| formula | symmetry | functional | formation energy from the elements [eV/atom] |
|---|---|---|---|
| CuZnO₂ | Cmmm | r2SCAN+U | -1.2 |
| Hf₂PNSe | P2₁/m | r2SCAN+rVV10 | -1.5 |
| FePdSb₄ | P2₁2₁2 | r2SCAN | -0.1 |
| CuPdTe₃ | P3̄m1 | r2SCAN+rVV10 | -0.2 |